Task: estimate the PBEsol result for a 2D slab of SnGeSSe3 (remark: doubtful).
Answer: IP 5.69 eV

Q: What does revPBE give for lanthanum bismuth aluminum oxide (LaBiAl2O6) (I-42m) (remark: doubtful)?
A: The reciprocal of the direction-averaged inverse hole effective mass is 1.426 m0.